DFT results

We ran EAM (force field) on orthorhombic Fe2Ni3Al3 in Amm2 and found that its shear modulus (VRH average) is 47.03 GPa, its aggregate Young's modulus Y (VRH) is 121.7 GPa, its highest Γ-point phonon frequency of the simulation cell is 349.8 cm⁻¹, its isotropic Poisson ratio (VRH) is 0.294, its longitudinal wave speed cL in a polycrystal is 5.203 km s⁻¹ and its transverse wave speed cT in a polycrystalline solid is 2.810 km s⁻¹.
We ran MACE-MPA-0+D3(BJ) (machine-learned potential) on a 2D form of orthorhombic Sn2ZnO3 in Pmn21 (1 layer thick) and found that its formation energy per atom is -1.28 eV atom⁻¹.